r²SCAN+rVV10 run on amorphous SiO₂ surface with 4.1 OH groups per nm², band of the Hf-N stretch of N bonded to two C and Hf (mixed with the rock of CH3 bonded to N; the 2nd highest in wavenumber of 3 such; one mode per cell) at the reacting site after the step O-H* + Hf(NEtMe)4 → O-Hf(NEtMe)3* + HNEtMe, lateral cell size 1.5 nm² (remark: one small patch, and a learned potential made the glass; the product may have lower forms) finished: mean bond distance of the stretching bonds = 2.017 Å, longitudinal interatomic force constant (Cartesian IFC) of the bond = 19.2 eV/Å², band composition (share of the assigned motion) = 39 %